When the elementary step HCHO* ⟶ CH2* + O* on a Ru(0001) surface precovered with 2,3-dimethylbutadiene at 1.3 nm⁻² (1.59 nm² cell, dmbd: 2,3-dimethylbutadiene) is calculated with optB88-vdW//rev-vdW-DF2 (remark: the same calculation in rev-vdW-DF2 missed its lab check on clean surfaces' barriers; any barrier to entering the layer is left out), the transition-state level on the energy profile, with the gas-phase reactant as zero is -0.59 eV.
We ran RPBE//rev-vdW-DF2 on N2H4(ads) → NH2NH(ads) + H(ads) on Mo(321) at a C6H6 precoverage of 1.2 nm⁻² (1.67 nm² cell) (remark: any barrier to entering the layer is left out) and found that its transition-state level on the energy profile, with the gas-phase reactant as zero is -0.36 eV.